Calculated properties

AuGeTe (Pmn21) by r2SCAN+rVV10 -> C44 10.0 GPa, C55 20.2 GPa, C66 10.4 GPa
Chevrel phase LuMo$_6$S$_8$ by r²SCAN -> ε$_1$ at 633 nm 23, imaginary dielectric function ε$_2$(633 nm) 13
B$_2$PdRh$_3$ (Pm) by r²SCAN -> Rh 4d partial density of states at the Fermi level per eV per Rh atom 1.11, Pd 4d partial density of states at the Fermi level per eV per Pd atom 0.46, B 2p partial density of states at the Fermi level per eV per B atom 0.12
H$_6$MnO$_{16}$S$_4$ (P2$_1$/c) by r2SCAN+U+rVV10 -> net magnetization 0.20 T